According to PBEsol, KRbAg₂O₄ (#38) (remark: doubtful) has a directional harmonic mean hole mass ⟨1/mh*⟩⁻¹ of 4.344 m_0. At the PBEsol level, Sc₃InYN₅ (#160) shows a directional harmonic mean hole mass ⟨1/mh*⟩⁻¹ of 0.399 m_0, a Hill shear modulus of 128.0 GPa, an E_VRH of 315.2 GPa, an elastic constant C11 of 383.5 GPa and an elastic constant C12 of 108.1 GPa.